potassium bismuth telluride K3BiTe4 in I-43m by DFT-PBEsol -> enthalpy of formation -0.57 eV atom⁻¹